DFT results

## BiTl3O3 (P2_1/m)
r²SCAN+rVV10 shifted to the HSE06 gap results
refractive index in the long-wavelength limit: 2.81
high-frequency dielectric constant ε∞: 7.87
index of refraction n for 589 nm light: 3.35
birefringence Δn at long wavelengths: 0.177
birefringence (λ = 589 nm): 0.213
direct absorption onset at α = 1 μm⁻¹: 1.71 eV

## C8H8CuN10O4 (P2_1/c)
r²SCAN+rVV10 shifted to the HSE06 gap results
refractive index in the long-wavelength limit: 1.75
high-frequency dielectric constant ε∞: 3.07
index of refraction n for 589 nm light: 1.79
birefringence Δn at long wavelengths: 0.283
birefringence (λ = 589 nm): 0.307
νd: 31

## Y12Si5S28 (P1)
r²SCAN shifted to the HSE06 gap results
refractive index in the long-wavelength limit: 2.52
high-frequency dielectric constant ε∞: 6.34
index of refraction n for 589 nm light: 2.66
birefringence Δn at long wavelengths: 0.012
birefringence (λ = 589 nm): 0.013
direct absorption onset at α = 1 μm⁻¹: 2.94 eV

## Cr3CsS5 (C2/m)
r²SCAN shifted to the HSE06 gap results
refractive index in the long-wavelength limit: 2.78
high-frequency dielectric constant ε∞: 7.72
index of refraction n for 589 nm light: 3.29
birefringence Δn at long wavelengths: 0.170
birefringence (λ = 589 nm): 0.307
direct absorption onset at α = 1 μm⁻¹: 2.23 eV